First-principles data

compound  symmetry  theory  unsigned quadrupole coupling constant (QCC) of Na [MHz]  frequency of the uppermost Na NQR line [MHz]  EFG Vzz (Al) [×10²¹ V/m²]  asymmetry parameter η of the Al EFG tensor  unsigned quadrupole coupling constant (QCC) of Al [MHz]  frequency of the uppermost Al NQR line [MHz]
Rb2NaAlP2  Ibam  r2SCAN+rVV10  3.31  1.77  -0.169  0.93  0.600  0.161